## InCu6 (Imma, #74)
r2SCAN meta-GGA results
theoretical density: 8.96 g/cc
energy above the convex hull of competing phases: 21 meV per atom
cohesion energy: 3.68 eV per atom
total DOS at the Fermi energy: 0.28 per eV per atom

## Fe16Al6GeO32 (P1)
r2SCAN meta-GGA results
modulus of elasticity in shear: 80 GPa
E: 213 GPa

## Fe13Sn3 (Pm-3m), (210) surface
r2SCAN meta-GGA results
surface energy γ: 1.78 J/m^2

## VTi7Sr8N16 (P4mm, #99)
r2SCAN meta-GGA results
heat of formation: -1.57 eV per atom